* haydeeite (Cu₃MgO₆H₆Cl₂): Boltzmann equation in the hybrid HSE06+D3 share of the lattice thermal conductivity that is tunnelling between modes at 300 K by the Boltzmann equation in HSE06 7.77 %, mean width of the phonons, as a share of their frequency, at 300 K by the Boltzmann equation in HSE06 3.22 %
* BaNb₂O₆ (barium metaniobate) in No. 55: Boltzmann equation in the hybrid HSE06 share of the lattice thermal conductivity that is tunnelling between modes at 300 K by the Boltzmann equation in HSE06 21.16 %, ratio of the best direction's lattice thermal conductivity to the worst's at 300 K by the Boltzmann equation in HSE06 3.92, lattice thermal conductivity in its worst direction at 300 K by the Boltzmann equation in HSE06 1.61 W/(m K), mean width of the phonons, as a share of their frequency, at 300 K by the Boltzmann equation in HSE06 4.39 %, mean lattice thermal conductivity in HSE06 at 300 K 3.22 W/(m K)
* InRbTe₂ in No. 140: Boltzmann equation in the hybrid HSE06 share of the lattice thermal conductivity that is tunnelling between modes at 300 K by the Boltzmann equation in HSE06 7.75 %, ratio of the best direction's lattice thermal conductivity to the worst's at 300 K by the Boltzmann equation in HSE06 3.87, lattice thermal conductivity in its worst direction at 300 K by the Boltzmann equation in HSE06 0.48 W/(m K), mean width of the phonons, as a share of their frequency, at 300 K by the Boltzmann equation in HSE06 2.95 %, mean lattice thermal conductivity at 300 K by the Boltzmann equation in HSE06 0.95 W/(m K), mean lattice thermal conductivity in HSE06 at 300 K in grains of 20 nm 0.612 W/(m K)
* Ba2GeP2 in P21/c: Boltzmann equation in the hybrid HSE06 share of the lattice thermal conductivity that is tunnelling between modes at 300 K by the Boltzmann equation in HSE06 6.96 %, ratio of the lattice thermal conductivity in HSE06 at 300 K in the best direction to that in the worst 1.13, lattice thermal conductivity in HSE06 at 300 K in the worst direction 1.71 W/(m K), mean width of the phonons, as a share of their frequency, in HSE06 at 300 K 1.8 %, mean lattice thermal conductivity at 300 K by the Boltzmann equation in HSE06 1.80 W/(m K)
* Ti₂PbO₆ in No. 12: Boltzmann equation in the hybrid HSE06 share of the lattice thermal conductivity that is tunnelling between modes at 300 K by the Boltzmann equation in HSE06 10.01 %, ratio of the lattice thermal conductivity in HSE06 at 300 K in the best direction to that in the worst 1.53, lattice thermal conductivity in HSE06 at 300 K in the worst direction 4.49 W/(m K), mean width of the phonons, as a share of their frequency, in HSE06 at 300 K 3.3 %, mean lattice thermal conductivity at 300 K by the Boltzmann equation in HSE06 5.38 W/(m K)
* GaInO₂ in No. 166: Boltzmann equation in the hybrid HSE06 share of the lattice thermal conductivity that is tunnelling between modes at 300 K by the Boltzmann equation in HSE06 0.98 %, mean width of the phonons, as a share of their frequency, at 300 K by the Boltzmann equation in HSE06 1.82 %
* ZrNa₂Te₃ in No. 12: Boltzmann equation in the hybrid HSE06 share of the lattice thermal conductivity that is tunnelling between modes at 300 K by the Boltzmann equation in HSE06 25.93 %, ratio of the best direction's lattice thermal conductivity to the worst's at 300 K by the Boltzmann equation in HSE06 1.64, lattice thermal conductivity in its worst direction at 300 K by the Boltzmann equation in HSE06 0.53 W/(m K), mean width of the phonons, as a share of their frequency, at 300 K by the Boltzmann equation in HSE06 6.93 %, mean lattice thermal conductivity in HSE06 at 300 K 0.70 W/(m K)
* ZnSe (zinc(II) selenide) in No. 186: Boltzmann equation in the hybrid HSE06 share of the lattice thermal conductivity that is tunnelling between modes at 300 K by the Boltzmann equation in HSE06 2.36 %, ratio of the best direction's lattice thermal conductivity to the worst's at 300 K by the Boltzmann equation in HSE06 1.28, lattice thermal conductivity in HSE06 at 300 K in the worst direction 12.2 W/(m K), mean width of the phonons, as a share of their frequency, at 300 K by the Boltzmann equation in HSE06 0.91 %, mean lattice thermal conductivity at 300 K by the Boltzmann equation in HSE06 14.53 W/(m K); vs experiment: ZnSe (sphalerite, F-43m): thermal conductivity = 19 W/(m K)
* PtSr₄O₆ in No. 167: Boltzmann equation in the hybrid HSE06 share of the lattice thermal conductivity that is tunnelling between modes at 300 K by the Boltzmann equation in HSE06 11.10 %, ratio of the best direction's lattice thermal conductivity to the worst's at 300 K by the Boltzmann equation in HSE06 1.15, lattice thermal conductivity in its worst direction at 300 K by the Boltzmann equation in HSE06 3.13 W/(m K), mean width of the phonons, as a share of their frequency, at 300 K by the Boltzmann equation in HSE06 2.01 %, mean lattice thermal conductivity in HSE06 at 300 K 3.29 W/(m K)
* TaCu₃Se₂S₂ in No. 35: Boltzmann equation in the hybrid HSE06 share of the lattice thermal conductivity that is tunnelling between modes at 300 K by the Boltzmann equation in HSE06 1.11 %, ratio of the best direction's lattice thermal conductivity to the worst's at 300 K by the Boltzmann equation in HSE06 1.12, lattice thermal conductivity in its worst direction at 300 K by the Boltzmann equation in HSE06 4.48 W/(m K), mean width of the phonons, as a share of their frequency, in HSE06 at 300 K 2.4 %, mean lattice thermal conductivity in HSE06 at 300 K 4.65 W/(m K)
* Al₃CoO₆ in No. 146: Boltzmann equation in the hybrid HSE06 share of the lattice thermal conductivity that is tunnelling between modes at 300 K by the Boltzmann equation in HSE06 0.75 %, ratio of the best direction's lattice thermal conductivity to the worst's at 300 K by the Boltzmann equation in HSE06 1.07, lattice thermal conductivity in its worst direction at 300 K by the Boltzmann equation in HSE06 35.65 W/(m K), mean width of the phonons, as a share of their frequency, at 300 K by the Boltzmann equation in HSE06 0.59 %, mean lattice thermal conductivity in HSE06 at 300 K 36.48 W/(m K)
* BaHfB₂O₆ in No. 148: Boltzmann equation in the hybrid HSE06 share of the lattice thermal conductivity that is tunnelling between modes at 300 K by the Boltzmann equation in HSE06 10.29 %, ratio of the best direction's lattice thermal conductivity to the worst's at 300 K by the Boltzmann equation in HSE06 2.12, lattice thermal conductivity in its worst direction at 300 K by the Boltzmann equation in HSE06 1.58 W/(m K), mean width of the phonons, as a share of their frequency, in HSE06 at 300 K 3.7 %, mean lattice thermal conductivity at 300 K by the Boltzmann equation in HSE06 2.75 W/(m K)